{"compound": "ordered In0.25Al0.75P", "space_group": "P-43m", "system": "Ir_Al center, chemically ordered alloy", "method": "r2SCAN", "d_min(Ir–P), q = +2 [Å]": 2.28, "Ir displacement from the ideal lattice site, charge state +2 [Å]": 0.01, "d_min(Ir–P), q = +1 [Å]": 2.30, "Ir displacement from the ideal lattice site, charge state +1 [Å]": 0.02}